Simulation summary

We ran optB88-vdW//rev-vdW-DF2 on the elementary step HCOOH* → COOH* + H* on CO-covered Ir(211) with 9.1 preadsorbed CO per nm² (lateral cell area: 1.09 nm²) (remark: the same calculation in rev-vdW-DF2 missed its lab check on clean surfaces' barriers) and found that its intrinsic activation energy of the surface step, from the adsorbed reactant is 0.81 eV and its reverse reaction barrier with respect to separately adsorbed products is 1.10 eV.
When the etch step CF4(g) → CF3 (on 1 Pt) + F (on 1 Pt) (CF4 breaking its C-F bond) on bare Pt(111) (1.07 nm² cell) is calculated with RPBE//r2SCAN+rVV10 (remark: not checked against measurements; its electronic state is in doubt), the activation energy from the adsorbed state is 2.63 eV, the ΔE<sub>TS</sub> (relative to the separated reactants) is 2.82 eV, the reverse activation energy is 1.72 eV and the effective activation energy E<sub>a</sub>,eff (largest uphill climb from any state to a later one) is 2.82 eV.
When gaseous RuCl2(CO)3 (name: tricarbonyldichlororuthenium) is calculated with binary-encounter-Bethe (BEB) theory on G0W0 levels//ωB97X-D3(BJ) (remark: not checked against measurements), the σ<sub>ion</sub> (total, electron impact, 70 eV) is 20.9 Å², the σ<sub>ion</sub> (total, electron impact, 100 eV) is 20.7 Å², the σ<sub>ion</sub> (total, electron impact, 200 eV) is 16.9 Å², the σ<sub>ion</sub> (total, electron impact, 500 eV) is 10.2 Å² and the σ<sub>ion</sub> (total, electron impact, 1000 eV) is 6.25 Å².
We ran ωB97M-V//ωB97X-D3(BJ) on an intermediate of the gas-phase ligand exchange TiCpCl3 + Al(CH3)3 → Ti(CH3)Cl3 + Al(CH3)2Cp (singlet, with both the old and the new bonds) (remark: not checked against measurements) and found that its enthalpy relative to the separated reactants at 298 K is 118.8 kJ/mol.
When an intermediate in the gas-phase ligand-exchange reaction Ta(CH<sub>3</sub>)<sub>2</sub>Cl<sub>3</sub> + Al(CH<sub>3</sub>)<sub>3</sub> → Ta(CH<sub>3</sub>)<sub>3</sub>Cl<sub>2</sub> + Al(CH<sub>3</sub>)<sub>2</sub>Cl (spin singlet, original and newly formed bonds coexisting) is calculated with PBE0-D3(BJ)//ωB97X-D3(BJ) (remark: not checked against measurements), the enthalpy relative to the separated reactants at 298 K is -36.0 kJ/mol.
We ran r2SCAN ΔSCF on r2SCAN+rVV10 geometries on a C atom (bonded to 3 H and N; one of 2 alike) of intact adsorbed HNMe2 on bare monoclinic HfO2(001) (coverage 0.95 per nm²) (remark: not checked against measurements; the surface is metastable, as it has a lower form) and found that its C 1s XPS chemical shift relative to C bonded to 3 H and N in gaseous dimethylamine (HNMe2) is 0.14 eV, its initial-state part of the C 1s shift (relative to C bonded to 3 H and N in gaseous HNMe2) is 1.41 eV and its final-state (screening) part of the C 1s shift (relative to C bonded to 3 H and N in gaseous HNMe2) is -1.27 eV.
When Ag on C's site in C (Fd-3m) (net spin 1 μB at charge +2 and 2 μB at charge +1) is calculated with HSE06 (remark: the spin is unsure; such energies were too low in their lab check), the vertical transition energy for radiative electron capture, initial charge state +2 is 4.72 eV, the vertical optical transition energy for electron ionization at q = +1 is 5.08 eV, the classical (Franck-Condon) emission energy for radiative hole capture at charge +1 is 0.22 eV and the vertical hole photoionization energy of the defect in charge state +2 is 0.57 eV.
We ran PBEsol on r2SCAN+rVV10 geometries on a freestanding 6-cation-layer (100) slab cleaved from bulk C2/m β-Ga<sub>2</sub>O<sub>3</sub> (indexed on a 12.2 × 3.0 × 5.8 Å cell, 2×1 cell, bare, 2 Mg for Ga and 1 O vacancy per 35 Å² cell, dopants in the second cation layer) (remark: not checked against measurements) and found that its solution energy (taking up rock-salt MgO and giving off β-Ga2O3) is 0.784 eV per Mg and its change in vacuum-level offset upon doping (face nearer the dopants minus far face) is -0.42 eV.
We ran r2SCAN+rVV10 on the band of the Al-N stretch of NH bonded to Al and Hf (one mode per cell) at the reacting site after the step N-H* + Hf(NMe2)4 → N-Hf(NMe2)3* + HNMe2 on AlN(10-10), with one NH2 on each top Al and one H on each top N (0.9 nm² cell) (remark: noisy force constants; the product may have lower forms) and found that its band position (harmonic approximation) is 818 cm-1.
We ran HSE06 on r2SCAN geometries on an In atom (bonded to 5 O and 1 H; to 6 O without the defect; 1.98 Å from the defect) at interstitial H (charge -1; as H on metal; nearest metals Zn at 2.0 Å, In at 2.0 Å, Zn at 2.0 Å, Zn at 2.3 Å and Zn at 3.1 Å) in amorphous indium-zinc oxide (2:1 In:Zn) (remark: such values missed their lab check, which had only other elements; a learned potential made the glass; it may ionize in a larger cell; usually not the lowest form at this charge) and found that its indium-115 quadrupolar coupling C_Q is -159 MHz.
We ran rev-vdW-DF2 with HSE06 band edges on interstitial Ta in BiSbTe3 (P2/m) (an ordered alloy, with the pure elements as reservoirs) (remark: an unsure finite-size correction; a lower state may be missing; not checked against measurements) and found that its formation energy with the Fermi level at midgap is 1.71 eV and its thermodynamically stable charge state at E<sub>F</sub> = E<sub>VBM</sub> + E<sub>g</sub>/2 is 3 e.
We ran TASK on Ga on Al's site near the interface of Al2O3 on GaN(0001) (4.8 Å into the amorphous Al2O3 from interface 1, the Ga face, (0001), of GaN against Al2O3, at a site bonded to 4 O) (remark: one site in one model; the same calculation in HSE06 missed its lab check) and found that its effective U for charge state -1 is -0.40 eV.
When a single interstitial Ir atom in a-MgSiO<sub>3</sub> (in the +3 charge state, mean over the most stable site of each cell) is calculated with r2SCAN (remark: this method missed its lab check; a learned potential made the glass), the distance from Ir to its nearest neighbor is 2.00 angstrom.
When the surface reaction HCOOH* → HCO* + OH* on Ru(10-15) precovered with 1.8 PhEt/nm² (1.69 nm² cell, PhEt: ethylbenzene) is calculated with harmonic transition-state theory on optB88-vdW//rev-vdW-DF2 (remark: the same calculation in rev-vdW-DF2 missed its lab check on clean surfaces' barriers; an adsorbed state may be short-lived), the log10(k<sub>1</sub>/s⁻¹), forward step, T = 200 °C is 10.3, the log10(k<sub>1</sub>/s⁻¹), forward step, T = 300 °C is 10.7 and the log10(k<sub>1</sub>/s⁻¹), forward step, T = 400 °C is 10.9.
When one impact of a neutral 25 eV Kr atom on Si(100)-(2×1) surface with all dimers doubly occupied by Br (one per dimer atom) (normal incidence, aimed 0.1 Å from the highest Si atom, on a line passing 0.77 Å from an Br 2.1 Å above the top and 0.10 Å from an Si at the top, slab at 0 K, depths below the host's highest atom, negative above it) is calculated with r2SCAN molecular dynamics (remark: one trajectory, not a mean), the increase in potential energy at t = 59.9 fs is 3.11 eV, the increase in potential energy at t = 90.3 fs is 7.15 eV, the increase in potential energy at t = 215 fs is 16.78 eV, the increase in potential energy at t = 340.5 fs is 12.46 eV, the increase in potential energy at t = 424.5 fs is 12.19 eV and the increase in potential energy at t = 550.5 fs is 10.05 eV.
When SiH<sub>2</sub>Cl<sub>2</sub> adsorbate on Co/Si-terminated CoSi(100) with a preadsorbed Me-amd density of 3.2 nm⁻² (1.56 nm² cell, Me-amd: N,N'-dimethylacetamidinate) is calculated with r2SCAN+rVV10//rev-vdW-DF2 (remark: the same calculation in rev-vdW-DF2 missed its lab check on clean surfaces; it may split as it lands; the layer has a lower arrangement that the search missed; the slab's lower magnetic state isn't used), the ΔE<sub>ads</sub> (negative for stable adsorption) is -0.48 eV.